Calculated properties

PbBi2CdO6 in R3 / r2SCAN / Pb 6s electron count per atom (filled states) 1.0 / occupied Pb 6s band center relative to the valence band maximum -7.12 eV / Pb 6p electron count per atom (filled states) 0.9 / occupied Pb 6p band center relative to the valence band maximum -3.56 eV / Bi 6s electron count per atom (filled states) 1.8 / occupied Bi 6s band center relative to the valence band maximum -8.22 eV
YSc2 in Cm / r2SCAN / Y 4d electron count per atom (filled states) 2.3 / mean energy of the filled yttrium 4d states measured from the Fermi level -1.10 eV / Sc 3d electron count per atom (filled states) 1.8 / mean energy of the filled scandium 3d states measured from the Fermi level -0.89 eV